orthorhombic Al₂FeSi₂W [Pmma], Hᵢ center / r²SCAN / binding energy (BE) of one additional H atom: -0.59 eV / volume change on inserting one H atom: 4.2 Å3 / change in total cell magnetisation on addition of one hydrogen atom: 0.67 μ_B